Calculated properties

[r2SCAN] interstitial H near the interface of amorphous Al2O3 on amorphous InGa3Zn2O8, 2.6 Å into the amorphous Al2O3 from interface 1, bonded to 1 O at charge +1, bonded to 1 Al at charge -1 (remark: one site in one model; one charge is only metastable; the same calculation in HSE06 missed its lab check): transition level above valence band of amorphous InGa3Zn2O8 (+1/0) = 4.75 eV, transition level above valence band of amorphous InGa3Zn2O8 (+1/-1) = 3.14 eV
[HISS] near-interface O vacancy with 2 N substituted for 2 O beside it, for amorphous HfO₂ on amorphous InGa₃Zn₂O₈, z = 0.2 Å into amorphous HfO₂, with z = 0 at interface 1 (remark: one site in one model; a metastable level in HSE06; the same calculation in HSE06 missed its lab check): transition level above valence band of amorphous InGa3Zn2O8 (+1/0) = 2.54 eV